1. amorphous H50Si34N9B7 at 1.886 g/cm³: r²SCAN with HSE06's shift (remark: a learned potential made the glass; this method failed a lab check: refractive index) n(633 nm) 2.584
2. amorphous 83TiO₂-17Ta₂O₅ (mol%): r²SCAN with HSE06's shift (remark: a learned potential made the glass) calculated Tauc gap 4.15 eV, n(633 nm) 2.312
3. amorphous Sb29Ge23S24Se24: r²SCAN (remark: a learned potential made the glass) static k value 18.1
4. amorphous Ge₁₉S₇₁Te₁₀: r²SCAN+rVV10 (remark: a learned potential made the glass) gravimetric density 2.893 g/cm3, elastic modulus 13.4 GPa, mean coordination 2.39, average nearest-neighbor bond length 2.239 angstrom, energy of formation -0.110 eV/atom
5. amorphous Si₀.₉B₀.₁O₀.₄₆₆N₀.₉₉: r²SCAN (remark: a learned potential made the glass) static k value 7.00
6. amorphous Si₀.₆₅Y₀.₃₅O₀.₆₆₁N₀.₇₇₆: r²SCAN with HSE06's shift (remark: a learned potential made the glass) calculated Tauc gap 4.43 eV, n(633 nm) 1.966
7. amorphous Ge₂₅Ga₂₂Te₅₃: r²SCAN+rVV10 (remark: a learned potential made the glass) gravimetric density 5.363 g/cm3, elastic modulus 31.0 GPa, mean coordination 3.17, average nearest-neighbor bond length 2.677 angstrom, energy of formation -0.122 eV/atom
8. amorphous Sn65Zn30Zr5 oxide: r²SCAN with HSE06's shift (remark: a learned potential made the glass) n(633 nm) 2.058
9. amorphous Ge20Sb12Te46S22: r²SCAN with HSE06's shift (remark: a learned potential made the glass; this method failed a lab check: Tauc gap, between like materials) calculated Tauc gap 0.911 eV
10. amorphous 62.4SiO₂-30.1GeO₂-7.5Li₂O (mol%): r²SCAN with HSE06's shift (remark: a learned potential made the glass) calculated Tauc gap 5.06 eV, n(633 nm) 1.552
11. amorphous 41Nb₂O₅-26La₂O₃-20Al₂O₃-13Bi₂O₃ (mol%): r²SCAN (remark: a learned potential made the glass) static k value 22.1
12. amorphous 66.7HfO₂-33.3Sc₂O₃ (mol%): r²SCAN (remark: a learned potential made the glass) static k value 20.0
13. amorphous Al₀.₇Zr₀.₂₄Si₀.₀₆O₀.₆₆N₀.₆₆: r²SCAN+rVV10 (remark: a learned potential made the glass) gravimetric density 3.883 g/cm3, elastic modulus 183 GPa, ⟨CN_cation⟩ 4.66, average nearest-neighbor bond length 1.942 angstrom, energy of formation -2.30 eV/atom
14. amorphous Si₂₆Se₆₂Te₁₂: r²SCAN (remark: a learned potential made the glass) static k value 7.13
15. amorphous 47.1Ta₂O₅-41.2SiO₂-11.8HfO₂ (mol%): r²SCAN+rVV10 (remark: a learned potential made the glass) gravimetric density 6.120 g/cm3, elastic modulus 81.7 GPa, ⟨CN_cation⟩ 5.14, average nearest-neighbor bond length 1.887 angstrom, energy of formation -3.05 eV/atom
16. amorphous Si₀.₆₆Al₀.₃₄O₀.₄₉₉N₀.₈₈₇: r²SCAN (remark: a learned potential made the glass) static k value 8.35
17. amorphous Hf33Al25La23Ti19 oxide: r²SCAN+rVV10 (remark: a learned potential made the glass) gravimetric density 6.262 g/cm3, elastic modulus 112 GPa, ⟨CN_cation⟩ 5.95, average nearest-neighbor bond length 2.139 angstrom, energy of formation -3.56 eV/atom
18. amorphous Hf₀.₉₁Si₀.₀₉O₁.₄₀₅N₀.₃₉₆: r²SCAN+rVV10 (remark: a learned potential made the glass) gravimetric density 9.122 g/cm3, elastic modulus 147 GPa, ⟨CN_cation⟩ 6.03, average nearest-neighbor bond length 2.097 angstrom, energy of formation -3.17 eV/atom
19. amorphous C₅₁H₄₉ (density 1.716 g/cm³): r²SCAN+rVV10 (remark: a learned potential made the glass) elastic modulus 91.6 GPa, mean coordination 3.47, average nearest-neighbor bond length 1.483 angstrom, energy of formation 0.0722 eV/atom, mean normal stress (positive in compression) 7.8 GPa
20. amorphous Si₀.₅₃Mg₀.₂₅La₀.₂₂O₁.₀₅₅N₀.₃₉: r²SCAN+rVV10 (remark: a learned potential made the glass) gravimetric density 3.881 g/cm3, elastic modulus 114 GPa, ⟨CN_cation⟩ 4.89, average nearest-neighbor bond length 2.046 angstrom, energy of formation -2.65 eV/atom
21. Co₃₅Fe₃₂Ta₂₀Hf₁₃ glass: r²SCAN (remark: a learned potential made the glass) gravimetric density 11.74 g/cm3, mean coordination 12.6, average nearest-neighbor bond length 2.709 angstrom, energy of formation 0.0156 eV/atom
22. amorphous 45MgO-31HfO₂-24ZrO₂ (mol%): r²SCAN (remark: a learned potential made the glass) static k value 17.5
23. amorphous 56.4SiO₂-37.2BaO-6.4Al₂O₃ (mol%): r²SCAN (remark: a learned potential made the glass) static k value 8.93
24. amorphous Sn45In35Zr14Ge6 oxide: r²SCAN (remark: a learned potential made the glass) static k value 16.2